DFT results

compound & space group & case & functional & remark & surface formation energy [J/m^2] \\
\hline
rock-salt ScN(001) surface & No. 225 & 20.3 Å thin film & PET-OMAD-S (machine-learned potential) & - & 1.36 \\
Ti-Cu-Al compound Ti$_3$CuAl$_2$ & No. 10 & (001) surface, 13.6 Å thin film & PBE & - & 1.74 \\
ordered Mg$_{0.5}$Zn$_{0.5}$O(11$\bar{2}$0) surface & No. 156 & 4.9 Å thin film & PBEsol & - & 1.27 \\
wurtzite BeO & P63mc & (10-10) surface, 18.7 Å film & PBE & doubtful: it includes the strain energy of another functional's geometry & 1.71 \\
BiYO2Te & I4mm & (100) surface, 5.8 Å film & MACE-MPA-0 (machine-learned potential) & - & 0.81 \\
SrPd2BiP & I4mm & (110) surface, 8.9 Å film & r2SCAN+rVV10 & doubtful: it includes the strain energy of another functional's geometry & 0.80 \\
reidite (ZrSiO4) & I41/a & (001) surface, 5.3 Å film & rigid-ion Morse (force field) & - & 1.68 \\
chalcopyrite CuInS2 & I-42d & (110) surface, 5.8 Å film & PET-OMAD-S+D3(BJ) (machine-learned potential) & - & 0.75 \\
MgZn2S2Se & P3m1 & (11-20) surface, 5.9 Å film & PET-OMAD-S (machine-learned potential) & - & 0.47 \\
ordered GaP$_{0.6}$As$_{0.4}$(11$\bar{2}$0) surface & No. 160 & 7.9 Å thin film & PBEsol+D3(BJ) & doubtful: it includes the strain energy of another functional's geometry & 1.02 \\
Au-Cd-Hf-Sn compound Au$_2$CdHfSn$_2$ & No. 160 & (11$\bar{2}$0) surface, 4.6 Å thin film & revPBE & doubtful: it includes the strain energy of another functional's geometry & 0.84 \\
hexagonal WSi$_2$(0001) surface & - & 8.9 Å thin film & r²SCAN & doubtful: it includes the strain energy of another functional's geometry & 2.04 \\
Zr$_3$CN$_2$(001) surface & No. 139 & 20.8 Å thin film & r²SCAN & doubtful: it includes the strain energy of another functional's geometry & 1.29 \\
ordered AlAs$_{0.4}$Sb$_{0.6}$(100) surface & No. 119 & 6.3 Å thin film & LAK & doubtful: it includes the strain energy of another functional's geometry & 0.75 \\
α-Sr$_2$VO$_4$(001) surface & - & 6.3 Å thin film & PBEsol & - & 0.68 \\
cobalt nickel boride CoNiB$_2$ & No. 31 & (100) surface, 8.9 Å thin film & r2SCAN+rVV10 & doubtful: it includes the strain energy of another functional's geometry & 3.30 \\